Computed values

crystal; symmetry; system; functional; remark; result
CH2C(O)O adsorbed on Rh(111); -; -; RPBE//rev-vdW-DF2; the same calculation in rev-vdW-DF2 missed its lab check; formation energy (against CH4(g), H2O(g) and H2(g)) 3.68 eV
one Cl atom filling a single Si vacancy in the top atomic layer of the Si-terminated (011) facet of IrSi; -; cell edges b₀ < a₀ < c₀, Cl sits off the site in the optimized structure; r²SCAN+rVV10 on rescaled rev-vdW-DF2 geometries; "the same calculation in rev-vdW-DF2 missed its lab check on pure metals; reference state: a whole plane shifted sideways, so it may depend on the slab's size"; segregation energy (from the like site 4.5 Å deep, negative if this site is favored) -3.14 eV
monoclinic HfO2; P21/c; interstitial Hf, charge 0, atom: O with 4 Hf at 2.10 to 2.19 Å, 2.1 Å from the defect; PBEsol ΔSCF on r²SCAN geometries; such values missed their lab check; "core-level O 1s binding-energy shift (relative to the same site in the perfect crystal) 0.49 eV; core-level O 1s binding-energy shift (relative to the mean over O's sites in the perfect crystal) 0.25 eV"
amorphous Si3N4 with 4.3 NH2 and 4.3 NH per nm², carrying the product of Mo(C6H6)2 → Mo(C6H6)* + C6H6; -; H2 adsorbed, at a gas pressure of 10 Pa, in a 1.16 nm² simulation cell; transition-state theory on r²SCAN+rVV10; "not checked against measurements; includes a rearrangement of the surface; one patch of a glass that a learned potential made; the adsorbed molecule has a nearly broken bond; the precursor's own reaction is doubtful; the slab has a lower form"; log10 of the equilibrium fractional coverage by the intact molecule, ignoring reactions (250 °C) -9.2
bond cleavage in TaNF3* yielding TaNF2* + F* on ε-TaN(10-11) terminated by N atoms; -; -; harmonic transition-state theory on optB88-vdW//rev-vdW-DF2; the same calculation in rev-vdW-DF2 missed its lab check on barriers; "log10 of the forward rate constant in s⁻¹ (200 °C) 7.9; log10 of the forward rate constant in s⁻¹ (300 °C) 8.8; log10 of the forward rate constant in s⁻¹ (400 °C) 9.4; log10 of the backward rate constant in s⁻¹ (300 °C, per site at unit coverages) 3.7"
gas-phase reaction Hf(CH3)2Cp2 + C6H5OH → Hf(OC6H5)(CH3)Cp2 + CH4; -; "second reactant: a molecular model of a phenolic hydroxyl; surface modeled: an oxidised carbon mask, or a resist"; transition-state theory with Eckart tunneling on PW6B95-D3(BJ)//ωB97X-D3(BJ); not checked against measurements; "log10 of the rate constant in cm³ molecule⁻¹ s⁻¹ (100 °C, high-pressure limit) -19.6; log10 of the rate constant in cm³ molecule⁻¹ s⁻¹ (200 °C, high-pressure limit) -19.2; log10 of the rate constant in cm³ molecule⁻¹ s⁻¹ (300 °C, high-pressure limit) -18.8; log10 of the rate constant in cm³ molecule⁻¹ s⁻¹ (400 °C, high-pressure limit) -18.6"
substitutional Ru on the Al site at the Σ5 (310)[001] symmetric tilt grain boundary in L1₂-ordered Al3Sc; -; solute swapped for an Al atom 2.5 Å from the plane of the boundary, one per 1.06 nm² of boundary area; r2SCAN; not checked against measurements; segregation energy from a substitutional site in bulk Al3Sc (negative if bound) -1.09 eV
the gas-phase dissociative electron attachment e⁻ + POCl2 → PCl2 + O⁻; -; -; CCSD(T)//ωB97X-D3(BJ); not checked against measurements; thermochemical threshold energy at 0 K 3.41 eV
fluorinated (111)-oriented slab of bixbyite In2O3 with 3.4 × 10¹⁴ fluorine atoms per cm²; -; reaction In* + 3 F* + TMEDA(g) → In vacancy + InF3(TMEDA)(g) (TMEDA = tetramethylethylenediamine) at a top In atom (originally bonded to 3 O and 3 F), periodic surface cell, 1.78 nm² in area; HSE06-D3(BJ)//r²SCAN+rVV10; not checked against measurements; overall reaction energy per atom removed 3.86 eV
Pt7Cu; Fm-3m; r2SCAN structure; LAK; -; product ρλ of resistivity and mean free path (constant mean free path) 5.12 ×10⁻¹⁶ Ω m²
GaN (gallium(III) nitride); -; pair made of B incorporated on the Ga sublattice and a Ga-site vacancy, charge 0, spin 3/2, about C1 symmetry, nucleus: Ga with 4 N at 1.92 to 1.99 Å, 3.62 Å from the atom with the most spin; DD-PBE0 on HSE06 geometries; -; "quadrupole coupling eQVzz/h of ⁶⁹Ga 15.4 MHz; net spin on the atom (in its Voronoi cell) -0.006 electrons"
cubic zinc-blende GaN with 33.3% of the cations substituted by Sc; -; stress-free, Ga32Sc16N48 SQS supercell, one configuration; r2SCAN; not checked against measurements; energy relative to the wurtzite phase 57.3 meV per formula unit
the gas-phase dissociative electron attachment e⁻ + WHCl3 → WHCl2 + Cl⁻; -; -; r²SCAN-D4//ωB97X-D3(BJ); not checked against measurements; thermochemical threshold energy at 0 K 0.87 eV
non-crystalline Ga-Zn oxide of metal composition Ga:Zn = 1:5; -; "Zn atom (bonded to 3 O; to 4 O without the defect; 1.92 Å from the defect) at an O vacancy (charge 0; the missing O was bonded to 4 Zn; nearest metals Zn at 1.6 Å, Zn at 1.7 Å, Zn at 1.7 Å, Zn at 1.9 Å and Zn at 3.7 Å)"; r2SCAN; "not checked against measurements; a learned potential made the glass; with the core hole its sign may differ"; "initial-state Zn 1s binding-energy shift (relative to its element's mean in the defect-free film) 0.99 eV; initial-state Zn 1s binding-energy shift (relative to the same atom without the defect) 0.88 eV"
B2 ruthenium monoaluminide; -; Be incorporated on the Ru sublattice; PBEsol; not checked against measurements; "change in formation energy at a hydrostatic volume change of -1.5% -34 meV; change in formation energy at a hydrostatic volume change of +1.5% 26 meV; change in formation energy at -2% biaxial strain in the (001) plane -88 meV; change in formation energy at +2% biaxial strain in the (001) plane 2 meV; change in formation energy at -1% strain under uniaxial stress along [100] -12 meV; change in formation energy at +1% strain under uniaxial stress along [100] 3 meV"
reaction CN* → C* + N* on Si-terminated tetragonal WSi2(112); -; -; harmonic transition-state theory on optB88-vdW//rev-vdW-DF2; "the same calculation in rev-vdW-DF2 missed its lab check on barriers; a much lower path may exist"; "log10 of the forward rate constant in s⁻¹ (200 °C) -10.8; log10 of the forward rate constant in s⁻¹ (300 °C) -6.9; log10 of the forward rate constant in s⁻¹ (400 °C) -4.2"
Mo(HN(CH3)2)(N(CH3)2)2(NH) adsorbed on Mo/N-terminated β-Mo2N(001); -; -; RPBE//rev-vdW-DF2; the same calculation in rev-vdW-DF2 missed its lab check; formation energy (against Mo(s), CH4(g), NH3(g) and H2(g)) 6.63 eV
cubic boron monoarsenide; -; Ru incorporated on the B sublattice, defects of charge +1 at 1 × 10²⁰ cm⁻³, no scattering by free electrons or holes; HSE06 (partly with r²SCAN force constants) + T-matrix and Boltzmann transport; "the same calculation in r2SCAN missed its lab check on dopants that give free carriers; from a small supercell, whose images affect the defect strongly"; "mean phonon-defect scattering rate from the mass change alone (1.5 THz) 0.38 ns⁻¹; mean phonon-defect scattering rate from the mass change alone (2 THz) 1.5 ns⁻¹; mean phonon-defect scattering rate from the mass change alone (3 THz) 17 ns⁻¹; mean phonon-defect scattering rate from the mass change alone (4 THz) 100 ns⁻¹; mean phonon-defect scattering rate from the mass change alone (6 THz) 33 ns⁻¹; mean phonon-defect scattering rate from the mass change alone (8 THz) 33 ns⁻¹"
reaction MoO2Br2(g) + 2/9 (CH3)3CNH2(g) → Mo(s) + 8/9 CO2(g) + 1/9 N2(g) + 2 HBr(g) + 2/9 H2O(g); -; -; r²SCAN+rVV10//rev-vdW-DF2; this method missed its lab check, putting depositions too far uphill; "electronic reaction energy 2.10 eV; reaction free energy with each gas at 1 bar (200 °C) 0.67 eV; reaction free energy with each gas at 1 bar (300 °C) 0.42 eV; reaction free energy with each gas at 1 bar (400 °C) 0.17 eV"
β-gallia; #12; vacant O lattice site, O site (CN = 3, shared by two Ga tetrahedra), charge-neutral, 1x10^20 defects per cm³; r²SCAN + T-matrix and Boltzmann transport; "this method missed its lab check; a lower structure may have been missed; this charge state may not be the stable one"; "mean phonon-defect scattering rate (1.5 THz) 0.78 ns⁻¹; mean phonon-defect scattering rate (2 THz) 3.1 ns⁻¹; mean phonon-defect scattering rate (3 THz) 34 ns⁻¹; mean phonon-defect scattering rate (4 THz) 43 ns⁻¹; mean phonon-defect scattering rate (6 THz) 60 ns⁻¹"
OH-terminated amorphous Al2O3 (7.2 OH nm⁻²); -; "reaction O-H* + MoCl5 → O-MoCl4* + HCl at a full inhibitor layer of butanoic acid (bound by nPrCOOH + OH* → C4H7O2* + H2O; 4.5 per nm²), 1.11 nm² of surface per supercell"; rev-vdW-DF2//r²SCAN+rVV10; "not checked against measurements; from a constrained structure, not a true saddle; one patch of a glass that a learned potential made; the slab has a lower form"; "transition-state energy (relative to the separated reactants) 3.48 eV; activation barrier (from the adsorbed state) 4.00 eV; shift of the transition-state energy by the inhibitor (inhibited less uninhibited surface, each at its best site) 4.49 eV"
cubic diamond (carbon); -; substitutional O, charge -1, spin 1/2, about Cs symmetry, nucleus: C with 3 C at 1.46 to 1.48 Å, 2.94 Å from the atom with the most spin; HSE06; -; "principal ¹³C hyperfine value (smallest in size) 51.1 MHz; principal ¹³C hyperfine value (middle in size) 51.2 MHz; principal ¹³C hyperfine value (largest in size) 120 MHz; core-polarization part of the isotropic ¹³C hyperfine coupling -26.2 MHz"
amorphous In-Ga oxide (In:Ga = 1:1); -; "In atom (neighbours O at 2.12, 2.15, 2.18, 2.20, 2.26 and 2.34 Å; nearest metal Ga at 3.05 Å; 4.8 Å from the defect) at an O vacancy (charge +1; the missing O was bonded to 1 In and 2 Ga; nearest metals Ga at 1.7 Å, Ga at 1.8 Å, In at 2.5 Å, In at 3.5 Å and In at 3.8 Å)"; r2SCAN; "not checked against measurements; a learned potential made the glass; this method's Ga and In couplings were 30 to 70% too small in two measured radicals; the isotropic part lacks core polarization; this form is never the stable one in HSE06"; "isotropic ¹¹⁵In hyperfine coupling 68.8 MHz; principal ¹¹⁵In hyperfine value (smallest in size) 66.8 MHz; principal ¹¹⁵In hyperfine value (middle in size) 67.4 MHz; principal ¹¹⁵In hyperfine value (largest in size) 72.2 MHz"
Pd grain boundary diffusion along the Σ9 (221)[1-10] symmetric tilt boundary in fcc Au; -; -; r2SCAN; "this method missed its lab check; may depend on the cell's width"; "migration barrier of the Pd interstitial or interstitialcy (along [1-10]) 0.54 eV; migration barrier of the Pd interstitial or interstitialcy (along [11-4]) 0.59 eV"
antiparallel bilayer of ZrSe2 on GaSe sliding from AbbA BaC to AbbA CbA stacking; -; registry given bottom first, anions in caps, strained to a shared lattice constant a; rev-vdW-DF2; not checked against measurements; "lattice constant 3.776 Å; change in the electrostatic potential step (vacuum above minus below) -56.6 mV; switchable 2D polarization (half the magnitude of the change in the vertical dipole per area) 0.251 pC/m"
H-covered Ge(001)-2×1; -; "reaction SiH2Cl2(g) + H* → SiHCl2* + H2(g) (exchange with a surface group; the two bonds swap partners) at a surface Ge atom, 2.56 nm² cell"; ωB97M-V//r²SCAN+rVV10 with a CCSD(T) cluster correction; not checked against measurements; "adsorption energy before reaction (negative if bound) -0.33 eV; reaction energy (from the separated reactants to the separated products) -0.45 eV; reaction energy (from the separated reactants to the adsorbed products, before desorption) -0.55 eV; desorption energy of the gaseous product 0.10 eV"
oxygen-deficient Ga-doped rutile TiO2 (2 Ti-site Ga and 1 O vacancy in 8 f.u.); -; lowest-energy arrangement considered, 0% biaxial epitaxial strain, (110) film, space group Cm, ideal rutile axes ordered a ≤ b, single-domain state at 0 K with strain held fixed; r²SCAN+rVV10 with PBEsol's Born charges and ε∞; "this method missed its lab check; functionals disagree on whether it's polar; for one orientation of the dopants; the cell is polar, so this may be a frozen ferroelectric's response; r2SCAN+rVV10 missed a lab check of how strain shifts anatase's soft mode; undoped rutile TiO2 comes out much too soft"; "polarization induced by 1 MV/cm (normal to the film, in the softer sense) 9.28 μC/cm²; energy density stored at 1 MV/cm (normal to the film, in the softer sense) 4.95 J/cm³"
amorphous InGaZnO4 (cooled at 3 K/ps); -; Ga atom (bonded to 4 O at 1.82 to 1.88 Å), defect-free, quenched sample 5; r²SCAN with semicore states; "such values missed their lab check; a learned potential made the glass"; quadrupole coupling C_Q of ⁷¹Ga 13.2 MHz
amorphous In-Ga-Zn oxide (In:Ga:Zn = 1:1:2); -; "O atom (bonded to 1 In and 3 Zn; 2.95 Å from the defect) at an O vacancy (charge +2; the missing O was bonded to 2 In and 2 Zn; nearest metals Zn at 2.1 Å, In at 2.1 Å, In at 2.5 Å, Zn at 2.7 Å and Zn at 3.3 Å)"; LAK on r²SCAN geometries; "such values missed their lab check; a learned potential made the glass"; quadrupole coupling C_Q of ¹⁷O -3.20 MHz
Mn substituting for Al at the coincidence interface of NiAl(110) with O-terminated α-quartz SiO2(0001); -; substituting for Al 1.2 Å from the interface plane, one solute atom per 1.74 nm², matched at 15:8 surface cells, rotated by 30°, SiO2 strained by 2.9% and 0.8%; r2SCAN; "not checked against measurements; an idealized interface, with no sites tried inside the SiO2; the partner has distorted"; segregation energy from a substitutional site in bulk NiAl (negative if bound) -0.18 eV
acid hydrolysis of the Si–C bond in the low-k organosilicate cluster model Si(OH)3-CH3 by aqueous H3O⁺; -; explicit solvation by 3 further H2O, 1 mol dm⁻³ etchant, direct mechanism involving no adduct, as an alternative to the lowest route found; LC-ωPBE-D3(BJ)/SMD//B3LYP-D4; "this method missed its lab check; probably too high, as the hydronium must stay beside the bond"; Gibbs energy barrier at 25 °C (largest rise from the reactants or any minimum reached first) 188.7 kJ/mol
monoclinic (P21/c) Hf0.5Zr0.5O2 with Al on 12.5% of the cation sites and Nb on 12.5% of the cation sites; -; stress-free, one quasi-random Hf12Zr12Al4Nb4O64 cell; r²SCAN+rVV10; -; "effective coordination number of Nb 6.2; mean bond length of Nb 2.024 Å; effective coordination number of O 3.2; mean bond length of O 2.084 Å"